Task: estimate the r2SCAN + SOC result for Ni3InN (Pm-3m, No. 221) (r2SCAN structure).
Answer: product ρλ of resistivity and mean free path (constant mean free path) 20.9 ×10⁻¹⁶ Ω m²

Task: estimate the r2SCAN + SOC result for RhTe (P63/mmc) (r2SCAN structure).
Answer: product ρλ of resistivity and mean free path (constant mean free path, along a) 12.6 ×10⁻¹⁶ Ω m², product ρλ of resistivity and mean free path (constant mean free path, along c) 8.65 ×10⁻¹⁶ Ω m² and product ρλ of resistivity and mean free path (constant mean free path, from the conductivity's mean over directions) 11.0 ×10⁻¹⁶ Ω m²

Q: What does GGA-PBEsol give for LaRh2Si2 (I4/mmm) (r2SCAN structure)?
A: The product ρλ of resistivity and mean free path (constant mean free path, along a) is 19.1 ×10⁻¹⁶ Ω m², the product ρλ of resistivity and mean free path (constant mean free path, along c) is 10.9 ×10⁻¹⁶ Ω m² and the product ρλ of resistivity and mean free path (constant mean free path, from the conductivity's mean over directions) is 15.3 ×10⁻¹⁶ Ω m².

Task: estimate the r²SCAN result for CaIn (Pm-3m, No. 221) (r2SCAN structure) (remark: the lattice has imaginary phonons at 295 K in one or more functionals).
Answer: product ρλ of resistivity and mean free path (constant mean free path) 12.4 ×10⁻¹⁶ Ω m²

Q: What does GGA-PBEsol give for Zr5InPb3 (P63/mcm, No. 193) (r2SCAN structure)?
A: The product ρλ of resistivity and mean free path (constant mean free path, along a) is 38.0 ×10⁻¹⁶ Ω m², the product ρλ of resistivity and mean free path (constant mean free path, along c) is 13.9 ×10⁻¹⁶ Ω m² and the product ρλ of resistivity and mean free path (constant mean free path, from the conductivity's mean over directions) is 24.0 ×10⁻¹⁶ Ω m².

Task: estimate the LAK result for Ba2Nb5O9 (P4/mmm) (r2SCAN structure).
Answer: product ρλ of resistivity and mean free path (constant mean free path, along a) 21.9 ×10⁻¹⁶ Ω m², product ρλ of resistivity and mean free path (constant mean free path, along c) 206 ×10⁻¹⁶ Ω m² and product ρλ of resistivity and mean free path (constant mean free path, from the conductivity's mean over directions) 31.2 ×10⁻¹⁶ Ω m²

Task: estimate the LAK result for NaBi (P4/mmm) (r2SCAN structure) (remark: without dispersion, so weakly bound layers or chains may lie too far apart; the lattice has imaginary phonons at 295 K in one or more functionals).
Answer: product ρλ of resistivity and mean free path (constant mean free path, along a) 9.36 ×10⁻¹⁶ Ω m², product ρλ of resistivity and mean free path (constant mean free path, along c) 32.6 ×10⁻¹⁶ Ω m² and product ρλ of resistivity and mean free path (constant mean free path, from the conductivity's mean over directions) 12.3 ×10⁻¹⁶ Ω m²

Task: estimate the r2SCAN + SOC result for Sr2Pd2Al (Fdd2, No. 43) (r2SCAN structure, axes c < a < b).
Answer: product ρλ of resistivity and mean free path (constant mean free path, along a) 35.2 ×10⁻¹⁶ Ω m², product ρλ of resistivity and mean free path (constant mean free path, along b) 21.6 ×10⁻¹⁶ Ω m², product ρλ of resistivity and mean free path (constant mean free path, along c) 41.2 ×10⁻¹⁶ Ω m² and product ρλ of resistivity and mean free path (constant mean free path, from the conductivity's mean over directions) 30.3 ×10⁻¹⁶ Ω m²

Q: What does r2SCAN + SOC give for Rh2Al9 (P21/c, No. 14) (r2SCAN structure, axes a < b < c)?
A: The product ρλ of resistivity and mean free path (constant mean free path, from the conductivity's mean over directions) is 25.8 ×10⁻¹⁶ Ω m².

Q: What does r2SCAN + SOC give for Y3Ni4B4C3 (I4/mmm, No. 139) (r2SCAN structure)?
A: The product ρλ of resistivity and mean free path (constant mean free path, along a) is 17.6 ×10⁻¹⁶ Ω m², the product ρλ of resistivity and mean free path (constant mean free path, along c) is 31.2 ×10⁻¹⁶ Ω m² and the product ρλ of resistivity and mean free path (constant mean free path, from the conductivity's mean over directions) is 20.6 ×10⁻¹⁶ Ω m².

Q: What does HSE give for Ca7Tl3N2 (Cmmm, No. 65) (r2SCAN structure, axes c < a < b)?
A: The product ρλ of resistivity and mean free path (constant mean free path, along a) is 26.9 ×10⁻¹⁶ Ω m², the product ρλ of resistivity and mean free path (constant mean free path, along b) is 50.4 ×10⁻¹⁶ Ω m², the product ρλ of resistivity and mean free path (constant mean free path, along c) is 13.7 ×10⁻¹⁶ Ω m² and the product ρλ of resistivity and mean free path (constant mean free path, from the conductivity's mean over directions) is 23.1 ×10⁻¹⁶ Ω m².

Q: What does GGA-PBEsol give for Rh2B (Pnma, No. 62) (r2SCAN structure, axes b < a < c)?
A: The product ρλ of resistivity and mean free path (constant mean free path, along a) is 11.6 ×10⁻¹⁶ Ω m², the product ρλ of resistivity and mean free path (constant mean free path, along b) is 11.4 ×10⁻¹⁶ Ω m², the product ρλ of resistivity and mean free path (constant mean free path, along c) is 15.3 ×10⁻¹⁶ Ω m² and the product ρλ of resistivity and mean free path (constant mean free path, from the conductivity's mean over directions) is 12.5 ×10⁻¹⁶ Ω m².